clean Si(001)-2×1, strained by +3.0% in its plane, reaction SiHCl3(g) → SiHCl2* + Cl* (dissociative adsorption; the two halves go to the two atoms of one dimer) at whichever two nearby dimer atoms give the lowest path (bare Si and bare Si), 2.51 nm² cell by transition-state theory on RPBE//r²SCAN+rVV10 (remark: r2SCAN+rVV10 missed its lab check on barriers; a barrierless path may exist) → log10(rate/s⁻¹) per free site from the gas at 1 Torr, 400 °C -2.1, log10(rate/s⁻¹) per free site from the gas at 1 Torr, 600 °C -1.3, log10(rate/s⁻¹) per free site from the gas at 1 Torr, 800 °C -0.8, log10(rate/s⁻¹) per free site from the gas at 1 Torr, 1000 °C -0.4
amorphous SiO2 (4.1 OH/nm²), etch step (*O)3Si(OH) + SF4(g) → (*O)3SiF + SF3(OH)(g) (SF4 replacing OH), site with one Si atom initially bonded to four O atoms (1.59, 1.61, 1.64, 1.65 Å), 1.45 nm² surface cell by transition-state theory on r²SCAN+rVV10 (remark: this method missed its lab check on barriers; one patch of a glass that a learned potential made; one site of one small amorphous model; the surface is metastable, as it has a lower form) → log10(rate/s⁻¹) per free site, from the gas at 1 Torr and 25 °C -10.0, log10(rate/s⁻¹) per free site, from the gas at 1 Torr and 250 °C -5.4, log10(rate/s⁻¹) per free site, from the gas at 1 Torr and 600 °C -2.8, log10 of the rate constant (s⁻¹) from the adsorbed state at 25 °C -7.0, log10 of the rate constant (s⁻¹) from the adsorbed state at 250 °C 1.2, log10 of the rate constant (s⁻¹) from the adsorbed state at 600 °C 5.5